Calculated properties

We ran r2SCAN on the tungsten gallium boride W2GaB2 [Pmmn] and found that its shear modulus is 173 GPa and its elastic modulus is 430 GPa.

We ran r2SCAN on the barium lanthanum aluminum nitride BaLa9Al2N8 [P4mm] (remark: the magnetic order is undecided) and found that its largest local moment is 0.10 Bohr magnetons, its saturation magnetization is 0.03 T and its magnitude of the spin polarization at the Fermi level is 0.00 %.